First-principles data

At the r2SCAN+rVV10 level, P42/nmc ZrO2(001) on I4/mmm Rb2HgO2(001) shows an interfacial work of separation of 0.211 J m-2, a smallest cross-interface atomic separation of 3.01 Å and an interface dipole potential of 0.642 eV.
At the r2SCAN+rVV10 level, a Ta3AlC2(0001)/CoCr2O4(111) stack shows a smallest cross-interface atomic separation of 2.04 Å and an interface dipole potential of 0.597 eV.
According to HSE06 + spin-orbit coupling, the InxGa1−xAs (x = 0.0625)–AlAs1−xPx (x = 0.75) heterointerface (substrate: GaAs(001)) has an electron barrier from In0.0625Ga0.9375As into AlAs0.25P0.75 of -0.156 eV, a hole barrier from In0.0625Ga0.9375As into AlAs0.25P0.75 of 0.835 eV, a calculated Eg(In0.0625Ga0.9375As) of 1.19 eV and a calculated Eg(AlAs0.25P0.75) of 1.87 eV.
According to r2SCAN+rVV10, the Nb(110)/HfO2(111) (baddeleyite structure) interface has an interfacial distance of 1.37 Å.
According to r2SCAN+rVV10 with HSE06 band edges, the Pt2Si(112)/ZrOS(110) interface (remark: this method failed a lab check: a barrier's change between two metals on one substrate) has an electron barrier height of 1.11 eV and a hole barrier height of 2.37 eV.
At the r2SCAN+rVV10 level, a LiNbO3(11-20)/TiO2(100) [P42/mnm] stack shows an interfacial work of separation of 2.30 J m-2, a smallest cross-interface atomic separation of 1.82 Å and an interface dipole potential of -0.343 eV.
At the r2SCAN+rVV10 with HSE06 band edges level, CsF(100) on top of CsPbF3(100) shows a hole barrier from CsF into CsPbF3 of -3.57 eV and an electron barrier from CsPbF3 into CsF of 1.02 eV.
According to r2SCAN+rVV10, a Ca2Ta2O7(110)/cubic CdS(110) stack has an interfacial work of separation of 0.430 J m-2, a smallest cross-interface atomic separation of 2.26 Å and an interface dipole potential of -0.292 eV.
According to r2SCAN+rVV10, an In(101)/BeAl2O4(101) stack, coincidence cell 2 has a smallest cross-interface atomic separation of 2.23 Å and an interface dipole potential of 0.855 eV.
According to r2SCAN+rVV10, a PtSb(10-10)/BaWO4(001) stack (remark: this method failed a lab check: work of separation) has an interfacial work of separation of 0.274 J m-2.
At the r2SCAN+rVV10 level, a Nb2AlC(0001)/BeAl2O4(100) stack (remark: this method failed a lab check: work of separation) shows an interfacial work of separation of 2.37 J m-2.
At the r2SCAN+rVV10 level, Pnma Sb2S3(100) on P-43m Cu3TaSe4(110) shows an interfacial work of separation of 0.463 J m-2, a smallest cross-interface atomic separation of 2.21 Å and an interface dipole potential of -0.536 eV.
According to r2SCAN+rVV10 with HSE06 band edges, Sr3Ti2O7(001) on top of WS2(0001) has a hole barrier from Sr3Ti2O7 into WS2 of 0.326 eV and an electron barrier from WS2 into Sr3Ti2O7 of 2.27 eV.
According to HSE06 + spin-orbit coupling, GaAs0.1875Sb0.8125/GaAs0.5Sb0.5 on InP(001) has an electron barrier from GaAs0.1875Sb0.8125 into GaAs0.5Sb0.5 of -0.189 eV, a hole barrier from GaAs0.1875Sb0.8125 into GaAs0.5Sb0.5 of 0.300 eV, a calculated Eg(GaAs0.1875Sb0.8125) of 0.630 eV and a calculated Eg(GaAs0.5Sb0.5) of 0.741 eV.
At the r2SCAN+rVV10 level, a Li2AgSb(110)/hexagonal BN(0001) stack shows an interfacial work of separation of 0.315 J m-2, a smallest cross-interface atomic separation of 2.26 Å and an interface dipole potential of 0.206 eV.
At the r2SCAN+rVV10 with HSE06 band edges level, ZnWO4(110) on top of Mg3P2O8(011) shows a hole barrier from ZnWO4 into Mg3P2O8 of -0.894 eV and an electron barrier from Mg3P2O8 into ZnWO4 of -3.79 eV.
At the r2SCAN+rVV10 with HSE06 band edges level, R-3m NaHoS2(0001) on Fm-3m NaH(100) (remark: 4f levels left out) shows a hole barrier from NaHoS2 into NaH of -0.287 eV and an electron barrier from NaH into NaHoS2 of -2.07 eV.
According to DFT-r2SCAN, a-SiO2/(Gd,Mg)Ox/a-HfO2 (Gd:Mg = 75:25 in the interlayer) (remark: a learned potential made the glass) has a threshold voltage shift ΔVth of -0.456 V, an increase in total thickness (Δd) of 2.35 Å and an E_form per cation w.r.t. crystalline oxide of -0.079 eV.
At the r2SCAN+rVV10 with HSE06 band edges level, Cmc21 ZrGeTe4(010) on Fm-3m SrF2(110) shows a hole barrier from ZrGeTe4 into SrF2 of 4.05 eV and an electron barrier from SrF2 into ZrGeTe4 of -4.38 eV.
According to r2SCAN+rVV10, the Sn(100)/ZrN(001) (rock salt type) interface has an interfacial work of separation of 1.60 J m-2, an effective work of adhesion min(W_sep, 2γ_metal) of 1.19 J m-2, a contact angle of 0 degrees and an interfacial distance of 2.75 Å.
At the DFT-r2SCAN level, MnNi2 in Immm shows a compression modulus of 166 GPa.
At the r2SCAN+rVV10 level, a ZrSiS(001)/rhombohedral GeTe(11-20) stack (remark: this method failed a lab check: work of separation) shows an interfacial work of separation of 0.349 J m-2.
According to DFT-r2SCAN, Sr2Cr3As2O2 in I4/mmm has a misfit strain for the best simple symmetry-preserving match to Ni(001) of 14.0 %.
At the r2SCAN+rVV10 level, a Mo5Si3(110)/TeO2(110) stack shows a smallest cross-interface atomic separation of 1.71 Å and an interface dipole potential of 0.962 eV.
According to r2SCAN+rVV10, a hexagonal BN(0001)/hexagonal CdS(10-10) stack, coincidence cell 2 has an interfacial work of separation of 0.271 J m-2, a smallest cross-interface atomic separation of 3.25 Å and an interface dipole potential of -0.393 eV.
According to r2SCAN+rVV10, the 2D heterostructure MgI2/SiH has an adhesion energy of 7.02 meV/Å², an interlayer distance of 2.92 Å and an interface dipole energy of -0.0344 eV.
According to DFT-r2SCAN, YMgIn2 in I-42m has a weight gain in the first step of magnesium uptake of 106.3 %.
At the r2SCAN+rVV10 level, a CdZnTe2(100) [zincblende (110)]/InGaO3(10-12) stack shows an interfacial work of separation of 0.730 J m-2, a smallest cross-interface atomic separation of 1.91 Å and an interface dipole potential of -0.760 eV.
According to r2SCAN+rVV10 with HSE06 band edges, HgF2(100) on top of Si(100), coincidence cell 3 has a hole barrier from HgF2 into Si of -2.42 eV and an electron barrier from Si into HgF2 of -1.05 eV.
According to r2SCAN+rVV10, a SrAgP(0001)/ZrSe2(0001) stack has an interfacial work of separation of 0.948 J m-2, a smallest cross-interface atomic separation of 2.92 Å and an interface dipole potential of -3.45 eV.
According to r2SCAN+rVV10, a hexagonal NbN(10-12)/Ba3In2O6(001) stack, coincidence cell 2 has a smallest cross-interface atomic separation of 1.96 Å and an interface dipole potential of 1.73 eV.
At the r2SCAN+rVV10 with HSE06 band edges level, AlF3(01-12) on top of Si2N2O(110) shows a hole barrier from AlF3 into Si2N2O of -3.91 eV and an electron barrier from Si2N2O into AlF3 of 0.187 eV.